Calculated properties

At the HSE06@PBE level, a sheet of InGaSe2 (space group Pmn21) (2 layers) shows a calculated smallest direct gap of 1.879 eV.

At the HSE06 level, the (100) ordered K0.8Na0.2Cl surface (space group C2/m) (film 6.4 angstroms in thickness) shows an ionisation energy of 5.92 eV.

At the PBE level, the (10-10) CNTi2 surface (space group R-3m) (film 3.5 angstroms in thickness) shows a specific surface energy of 2.66 J m⁻².

According to LDA, neutral H at an interstitial site in w-BN (space group P63mc) (B-rich chemical potentials, 48 atoms per supercell, biaxial ε∥ = +2.4% in (0001)) (remark: doubtful: it includes the strain energy of another functional's geometry) has a formation energy E_f of 3.95 eV.

At the rVV10 level, a sheet of 2H-WTe2 (space group P63/mmc) (2 layers) shows an EA of 3.75 eV.

According to PBE+D3(BJ), the (001) surface of KSbO2 (space group C2/c) (11.5 Å film) (remark: doubtful: it includes the strain energy of another functional's geometry) has a specific surface energy of 0.49 J m⁻².

According to PBE, Ag replacing Mg in ilmenite-type GeMgO3 (space group R-3) (1 out of 8) has an energy of substitution of 6.70 eV.

According to PBEsol, N substituting for C in TiMoC2 (space group R-3m) (1 in 14) has an energy of substitution of -1.42 eV.

At the r2SCAN level, Ge2Sb2Se2S3 (space group Cm) (remark: doubtful: it includes the strain energy of another functional's geometry) shows an E_form of -0.20 eV/atom.

According to r2SCAN, Mg replacing Si (site 1 of 8) in CGe2Si4 (space group Cm) (1 out of 16) (remark: doubtful) has an energy of substitution of 1.74 eV.

According to PBE, As substituting for Te (site 1 of 2) in Cd3SSeTe (space group P1) (1 in 4) (remark: doubtful: the moment doesn't fit the electron count, so bands are partly filled on this k-mesh) has a total magnetization of the cell of 0.556 μ_B and a largest local spin magnetic moment μ_spin of 0.129 μ_B.

According to PBE, hexagonal close-packed Al (with -2.4% equibiaxial strain applied parallel to (0001)) has a mean density of states in a window of roughly ±0.4 eV centred on EF of 0.411 states/eV per atom.

According to SevenNet-0+D3(BJ) (machine-learned potential), a neutral F vacancy in fluorite CdF2 (Cd-rich limit, 24-atom supercell) has a formation energy E_f of -0.08 eV.

According to LDA, ordered CrAs0.5Sb0.5 (space group Pmn21) has a magnetization M of 1.25 μ_B/atom.

According to PBE+D3, the (001) alpha-H2Mg surface (film 9.0 angstroms in thickness) has an ionisation energy of 5.28 eV.

According to RPBE+D3, neutral Li at an interstitial site in cubic O3SnSr (space group Pm-3m) (40-atom cell, μi = μi(pure element)) (remark: doubtful: it includes the strain energy of another functional's geometry) has a formation energy E_f of 0.58 eV.